Computed values

- (110)-oriented Y₂CoN₂ surface (No. 139): PBEsol work function 2.94 eV
- ZnO (Pa-3): r2SCAN bulk modulus 144 GPa [measured: ZnO (hexagonal, P63mc): bulk modulus = 143 GPa (293 K, polycrystal average from single-crystal data)]
- Sb₃S₄ (No. 62): r²SCAN+rVV10 formation energy -0.25 eV per atom
- Mn₂FeRuO₆ (No. 148): r²SCAN+U theoretical band gap 0.51 eV
- Sr8ON4 (F-43m): r²SCAN+rVV10 density 3.97 g/cm³, energy above competing phases 62 meV/atom, cohesive energy 3.91 eV/atom
- TiO2 (I-42d): r2SCAN shear modulus 24 GPa, Young's modulus 67 GPa [measured: TiO2 (rutile, P42/mnm): shear modulus = 108.1 GPa (isotropic polycrystalline average); TiO2 (tetragonal): Young's modulus = 283 GPa]
- Al₆WO₁₂ (No. 2): HSE06 net magnetic moment 0.00 μB per atom
- SrMnN₂ (No. 4): r2SCAN formation energy -0.72 eV per atom
- CoNi₅Si₃ (No. 11): r2SCAN shear modulus 94 GPa, Young's modulus 246 GPa
- VMo2MnB8 (R3m): r2SCAN largest atomic moment 2.48 μB, magnetisation 0.23 T, size of the spin polarisation at Fermi level 13 %, lead of parallel spins over the best other order 11 meV per magnetic atom
- ScIn₅S₄ (No. 10), no spin: r²SCAN+rVV10 volume 24.8 Å³ per atom
- BaLa₅Ga₃ (No. 38): r2SCAN volume 32.1 Å³ per atom
- Mg₃VO₄ (No. 194): HSE06 theoretical band gap 2.76 eV
- CoZnPF (No. 62): r²SCAN+rVV10 density 5.63 g/cm³, energy above competing phases 317 meV/atom, cohesive energy 3.71 eV/atom, states at Fermi level 0.14 per eV per atom
- Y₂Co₃Al (No. 166): r2SCAN shear modulus 38 GPa, Young's modulus 102 GPa
- orthorhombic silver indium sulfide: the RPA on two polymorphs correction by the RPA to the energy above the start 0.0 meV per atom, energy above the start by the RPA 0.0 meV per atom